Calculated properties

r²SCAN predicts that ZnAgLa (C2/m, no. 12) has an elastic constant (C11) of 77.0 GPa, an elastic constant (C12) of 45.5 GPa, an elastic constant (C13) of 46.5 GPa, an elastic constant (C22) of 108 GPa, an elastic constant (C23) of 51.1 GPa and an elastic constant (C33) of 65.9 GPa.
r²SCAN+rVV10 predicts that NpTl2NaCl6 (C2/m, no. 12) has a net magnetic moment of 0.00 μB/atom.
r²SCAN+rVV10 shifted to the HSE06 gap gives PaSmSe4 (C2/m, no. 12) a refractive index at long wavelengths of 2.60, an electronic permittivity of 6.75, a refractive index at 589 nm of 2.96, a birefringence at long wavelengths of 0.375, a birefringence at 589 nm of 0.603 and an onset of direct absorption at 1 per μm of 2.18 eV.
r²SCAN+rVV10 shifted to the HSE06 gap predicts that InYRb2Cl6 (P21/c, no. 14) has a refractive index at 589 nm (at 8° from a) of 1.80, a refractive index at 589 nm (nearly perpendicular to the ab plane) of 1.81 and a refractive index at 589 nm (along b) of 1.81.